Computed values

Formula, Space group, Functional, Result
orthorhombic Li2BeCl4, "Pnma, no. 62", r2SCAN, 1D u_rms(Li) at 298 K 0.180 angstrom; 1D u_rms(Be) at 298 K 0.121 angstrom; 1D u_rms(Cl) at 298 K 0.127 angstrom
ZnScAlO4, Imma, r2SCAN, 1D u_rms(Zn) at 298 K 0.072 angstrom; 1D u_rms(Sc) at 298 K 0.065 angstrom; 1D u_rms(Al) at 298 K 0.063 angstrom; 1D u_rms(O) at 298 K 0.066 angstrom
tetragonal BaTe3, "P-42_1m, no. 113", r²SCAN+rVV10, 1D u_rms(Ba) at 298 K 0.134 angstrom; 1D u_rms(Te) at 298 K 0.120 angstrom
paracelsian-type SrGa2Si2O8, -, r2SCAN, 1D u_rms(Sr) at 298 K 0.093 angstrom; 1D u_rms(Ga) at 298 K 0.079 angstrom; 1D u_rms(Si) at 298 K 0.075 angstrom; 1D u_rms(O) at 298 K 0.100 angstrom
SrAgScSe3, P21/m, r2SCAN, 1D u_rms(Ag) at 298 K 0.139 angstrom; 1D u_rms(Sr) at 298 K 0.113 angstrom; 1D u_rms(Sc) at 298 K 0.097 angstrom; 1D u_rms(Se) at 298 K 0.100 angstrom
4Hc-TaSe2, -, r²SCAN+rVV10, 1D u_rms(Ta) at 298 K 0.077 angstrom; 1D u_rms(Se) at 298 K 0.082 angstrom
monoclinic YBiTe3, "P2_1/m, no. 11", r²SCAN+rVV10, 1D u_rms(Y) at 298 K 0.114 angstrom; 1D u_rms(Bi) at 298 K 0.133 angstrom; 1D u_rms(Te) at 298 K 0.118 angstrom
tetragonal ThMn2Ge2, "I4/mmm, no. 139", r2SCAN, 1D u_rms(Th) at 298 K 0.070 angstrom; 1D u_rms(Mn) at 298 K 0.080 angstrom; 1D u_rms(Ge) at 298 K 0.076 angstrom
cubic MnCu7, "Fm-3m, no. 225", r2SCAN, 1D u_rms(Mn) at 298 K 0.074 angstrom; 1D u_rms(Cu) at 298 K 0.083 angstrom
paradamite (Zn2(AsO4)(OH)), -, r2SCAN, 1D u_rms(Zn) at 298 K 0.098 angstrom; 1D u_rms(H) at 298 K 0.165 angstrom; 1D u_rms(As) at 298 K 0.077 angstrom; 1D u_rms(O) at 298 K 0.100 angstrom
hexagonal HfV4S8, "P6_3/mmc, no. 194", r2SCAN, 1D u_rms(Hf) at 298 K 0.075 angstrom; 1D u_rms(V) at 298 K 0.068 angstrom; 1D u_rms(S) at 298 K 0.076 angstrom
monoclinic Sr2SnO2Se2, "C2/m, no. 12", r2SCAN, 1D u_rms(Sr) at 298 K 0.097 angstrom; 1D u_rms(Sn) at 298 K 0.091 angstrom; 1D u_rms(O) at 298 K 0.095 angstrom; 1D u_rms(Se) at 298 K 0.100 angstrom
Y2HfS5, Pnma, r2SCAN, 1D u_rms(Y) at 298 K 0.081 angstrom; 1D u_rms(Hf) at 298 K 0.072 angstrom; 1D u_rms(S) at 298 K 0.080 angstrom
orthorhombic Ba2CrS3, "Pnma, no. 62", r²SCAN+rVV10, 1D u_rms(Ba) at 298 K 0.103 angstrom; 1D u_rms(Cr) at 298 K 0.100 angstrom; 1D u_rms(S) at 298 K 0.108 angstrom
hexagonal FeGe, P6/mmm, r2SCAN, 1D u_rms(Fe) at 298 K 0.068 angstrom; 1D u_rms(Ge) at 298 K 0.082 angstrom
hexagonal YMgAl, "P-62m, no. 189", r2SCAN, 1D u_rms(Y) at 298 K 0.088 angstrom; 1D u_rms(Mg) at 298 K 0.097 angstrom; 1D u_rms(Al) at 298 K 0.092 angstrom